Calculated properties

otherwise H-covered Si(110), band of the umbrella of GeH3 bonded to Si (one mode per cell) at the reacting site after the step GeH4(g) → GeH3* + H* (at two bonded surface atoms (bare Si and bare Si)), 1.3 nm² cell | PBEsol (remark: not checked against measurements; the product may have lower forms) | infrared intensity (per cell, field normal to the surface): 66 km/mol